{"formula": "monoclinic ZnAl4O7(100) surface", "sg": "C2/c, no. 15", "case": "terminated by a half layer of ZnO, with AlO2 beneath, from the bulk band edges", "xc": "HSE", "E_vac − E_VBM [eV]": 8.38}
{"formula": "InGa7N8", "sg": "Cm", "case": "(001) surface, ending in InGaN2 over Ga2N2, from the bulk band edges", "xc": "HSE", "E_vac − E_VBM [eV]": 5.72}
{"formula": "Cs2Cr(SO4)2·6H2O", "sg": "P21/c", "case": "(010) surface, ending in O over H, from the bulk band edges", "xc": "r2SCAN+U", "E_vac − E_VBM [eV]": 4.10}
{"formula": "kesterite Ag2ZnSiSe4(110) surface", "case": "terminated by a half layer of AgZn, with Se beneath, from the bulk band edges", "xc": "HSE", "E_vac − E_VBM [eV]": 6.13}
{"formula": "ternary skutterudite Rh2Ge3Se3(11-20) surface", "sg": "R-3, no. 148", "case": "Ge-terminated, with Ge2Se2 beneath, from the bulk band edges", "xc": "r²SCAN", "E_vac − E_VBM [eV]": 4.62}
{"formula": "tetragonal Dy2Be2GeO7(201) surface", "sg": "P-421m, no. 113", "case": "terminated by 2 O, with O beneath, from the bulk band edges", "xc": "r²SCAN", "remark": "4f levels left out", "E_vac − E_VBM [eV]": 6.86}
{"formula": "triclinic C12H14O16Zn3 (zinc citrate dihydrate)", "sg": "P-1, no. 2", "case": "(001) slab, HO-terminated, with O beneath, from the bulk band edges", "xc": "r2SCAN+rVV10", "E_vac − E_VBM [eV]": 7.00}
{"formula": "monoclinic Ag2MgSiSe3S(001) surface", "sg": "Cm, no. 8", "case": "terminated by a half layer of Ag, with 2 Se beneath, from the bulk band edges", "xc": "r²SCAN", "E_vac − E_VBM [eV]": 5.05}
{"formula": "β-NaCaAlF6(10-10) surface", "case": "F-terminated, with F, F and Ca beneath, from the bulk band edges", "xc": "r²SCAN", "E_vac − E_VBM [eV]": 9.86}
{"formula": "rhombohedral ScInF6(01-12) surface", "sg": "R-3, no. 148", "case": "terminated by a half layer of F, with 2 F and ScIn beneath, from the bulk band edges", "xc": "r²SCAN", "E_vac − E_VBM [eV]": 11.08}
{"formula": "orthorhombic Sr3Sn2O7(111) surface", "sg": "Cmcm, no. 63", "case": "terminated by a half layer of Sr, with O beneath, from the bulk band edges", "xc": "r²SCAN", "E_vac − E_VBM [eV]": 4.69}
{"formula": "NaAuO2", "sg": "Cmcm", "case": "(010) surface, ending in Na over 2 O, from the bulk band edges", "xc": "r²SCAN", "E_vac − E_VBM [eV]": 3.34}
{"formula": "Cu2InGaS4", "sg": "I-4", "case": "(102) surface, ending in S over Cu2InGaS2, from the bulk band edges", "xc": "HSE", "E_vac − E_VBM [eV]": 5.96}
{"formula": "monoclinic Tl2Se3 (thallium(III) selenide)", "sg": "C2/c, no. 15", "case": "(001) slab, Se-terminated, with Tl beneath, from the bulk band edges", "xc": "r2SCAN+rVV10", "E_vac − E_VBM [eV]": 4.46}
{"formula": "orthorhombic Sr2LaCu2GaO7(310) surface", "sg": "Ima2, no. 46", "case": "Cu-terminated, with Cu and Sr beneath, from the bulk band edges", "xc": "HSE", "E_vac − E_VBM [eV]": 5.54}
{"formula": "monoclinic CuAlTeS(11-1) surface", "sg": "Cc, no. 9", "case": "Cu-terminated, with S and Cu beneath, from the bulk band edges", "xc": "r²SCAN", "E_vac − E_VBM [eV]": 5.16}
{"formula": "tetragonal Pd3PtS4(121) surface", "sg": "P42/m, no. 84", "case": "S-terminated, with S and Pt beneath, from the bulk band edges", "xc": "HSE", "E_vac − E_VBM [eV]": 6.16}
{"formula": "perovskite copper selenite(101) surface", "case": "O-terminated, with 2 Se, 2 O and 2 O beneath, from the bulk band edges", "xc": "HSE", "E_vac − E_VBM [eV]": 7.69}
{"formula": "C2H6K3O8P", "sg": "P-1", "case": "(010) surface, ending in half a plane of K over H, from the bulk band edges", "xc": "HSE", "E_vac − E_VBM [eV]": 5.56}
{"formula": "triclinic CuCd2(PO4)2(011) surface", "sg": "P-1, no. 2", "case": "Cd-terminated, with O beneath, from the bulk band edges", "xc": "HSE", "E_vac − E_VBM [eV]": 7.45}
{"formula": "rhombohedral LiNbF6 (lithium hexafluoroniobate)", "sg": "R-3, no. 148", "case": "(01-12) slab, F-terminated, with 2 F beneath, from the bulk band edges", "xc": "r²SCAN", "E_vac − E_VBM [eV]": 10.88}
{"formula": "Al2S3", "sg": "R-3c", "case": "(01-12) surface, ending in S over Al, from the bulk band edges", "xc": "r²SCAN", "E_vac − E_VBM [eV]": 6.47}
{"formula": "tetragonal Ag2PdF4(301) surface", "sg": "I4/mmm, no. 139", "case": "terminated by 2 F (out of AgF2), with Ag (out of AgF2) and Pd beneath, from the bulk band edges", "xc": "r²SCAN", "E_vac − E_VBM [eV]": 6.96}
{"formula": "orthorhombic SnB4O7 (tin tetraborate)", "sg": "Pmn21, no. 31", "case": "(100) slab, terminated by a half layer of SnO, with B beneath, from the bulk band edges", "xc": "HSE", "E_vac − E_VBM [eV]": 6.03}
{"formula": "triclinic Ge2O3F2(110) surface", "sg": "P-1, no. 2", "case": "terminated by a half layer of F, with GeF beneath, from the bulk band edges", "xc": "r²SCAN", "E_vac − E_VBM [eV]": 7.84}
{"formula": "Ca3As2", "sg": "P-3m1", "case": "(0001) surface, ending in Ca over As, from the bulk band edges", "xc": "r2SCAN+rVV10", "E_vac − E_VBM [eV]": 2.95}
{"formula": "tetragonal Ga4Sb3As(101) surface", "sg": "I-42m, no. 121", "case": "terminated by a half layer of As, with Ga beneath, from the bulk band edges", "xc": "r2SCAN+rVV10", "E_vac − E_VBM [eV]": 4.68}
{"formula": "monoclinic Cs3AlP2(100) surface", "sg": "P21/c, no. 14", "case": "Cs-terminated, with Cs and P beneath, from the bulk band edges", "xc": "HSE", "E_vac − E_VBM [eV]": 2.35}
{"formula": "thortveitite-type manganese pyrophosphate(11-1) surface", "sg": "C2/m, no. 12", "case": "terminated by a half layer of O, with a half layer of O and P beneath, from the bulk band edges", "xc": "r2SCAN+U", "E_vac − E_VBM [eV]": 7.70}
{"formula": "monoclinic BaAuSbTe3(001) surface", "sg": "P21/m, no. 11", "case": "Te-terminated, with Sb, Te and Ba beneath, from the bulk band edges", "xc": "HSE", "E_vac − E_VBM [eV]": 5.06}
{"formula": "scheelite-type BaMoO4", "sg": "I41/a", "case": "(110) surface, ending in O over O, from the bulk band edges", "xc": "HSE", "E_vac − E_VBM [eV]": 8.21}
{"formula": "Nd3Au3Bi4", "sg": "I-43d", "case": "(211) surface, ending in Bi over Nd, from the bulk band edges", "xc": "r2SCAN+rVV10", "remark": "4f levels left out", "E_vac − E_VBM [eV]": 4.27}